Computed values

SrAu2O4 in I41/a by r2SCAN+rVV10 -> rigidity modulus 46 GPa, Young modulus 121 GPa
AlTiY2 in P21/m, monoclinic by r²SCAN -> formation enthalpy -0.21 eV atom⁻¹
TiMgLaN3 in Cc, monoclinic by r²SCAN -> net spin moment 0.00 μB/atom
Sc2HgS4 in Fd-3m, cubic by r²SCAN -> formation enthalpy -1.65 eV atom⁻¹